First-principles data

We ran PBEsol on r2SCAN geometries on one impact of a neutral 50 eV Ar atom on β-Si$_{3}$N$_{4}$(0001) with 6.0 F per nm² and 6.0 NH per nm² (along the normal, straight-in line passing 0.15 Å from H (z = +0.7 Å) and 0.52 Å from N (z = −0.2 Å), z from the top, slab at 0 K) (remark: not checked against measurements; one trajectory, not a mean) and found that its ΔE from the pre-impact slab and free projectile to the relaxed slab and everything that left it, at rest is 5.05 eV.

We ran r2SCAN+rVV10 on a C atom (bonded to O and Co, and to N of the surface) of intact adsorbed CoCp(CO)2 on clean AlN(10$\bar{1}$0) (coverage 1.08 × 10¹⁴ cm⁻²) and found that its bond distance R(C–O) is 1.30 Å, its bond distance R(C–Co) is 1.90 Å, its C–N bond length to the surface is 1.37 Å and its height above the topmost non-hydrogen atom of the adsorbate-free surface is 1.3 Å.